DFT results

Within MS0, In1 Nb2 Rh2 Sb1 (space group I-42d) is found to have a hole conductivity effective mass (directional harmonic mean) of 0.311 m_0.
Within r2SCAN meta-GGA, Al1 Lu1 Pd1 (space group Pnma) is found to have an electronic DOS in a window of about ±0.4 eV centered on the Fermi energy of 0.442 states/eV per atom.
Nb3 Ni4 Ru5 (space group Pmmm) was studied in GGA-PBEsol, where its bulk elastic modulus equals 268 GPa.
C1 Fe1 Ga1 La2 (space group P4/mmm) was studied in PET-OMat-S (machine-learned potential), where its bulk elastic modulus equals 81 GPa.
ordered FeSn₀.₈Si₀.₂ (space group P4/mmm) was studied in HSE06 hybrid DFT, where its electronic DOS in a window of about ±0.2 eV centered on the Fermi energy equals 0.349 states/eV per atom, its spin polarisation in the vicinity of the Fermi level equals -41.37 % and its largest local magnetic moment (spin contribution) equals 2.189 Bohr magnetons.
Al2 Mn1 (space group P4/mmm) (FM configuration) was studied in AM05+SOC (remark: doubtful), where its largest local magnetic moment (spin contribution) equals 1.159 Bohr magnetons.
ordered GaP₀.₇₅Sb₀.₂₅ (space group I-42m) was studied in PET-OMat-S (machine-learned potential), where its V/N equals 22.9 Å3/atom.
Ge1 Hf1 O4 (space group I4₁/amd) was studied in MACE-MPA-0 (machine-learned potential) (remark: without LO-TO splitting), where its maximum zone-center phonon frequency (no LO-TO splitting) equals 867 1/cm.
Within r2SCAN meta-GGA, Zn4HgSeTe4 (space group P1) is found to have a V/N of 28.6 Å3/atom.
MnGa2S2Se2 (space group P1) was studied in PBEsol+SOC, where its largest local magnetic moment (spin contribution) equals 4.245 Bohr magnetons and its maximum on-site orbital magnetic moment (absolute value) equals 0.010 Bohr magnetons.
Within evGW0@r²SCAN, C5H6N2O5 (space group P-1) is found to have a calculated lowest direct bandgap of 5.660 eV.
Nb5 W4 (space group P-3m1) was studied in PET-OMat-S (machine-learned potential), where its V/N equals 17.2 Å3/atom.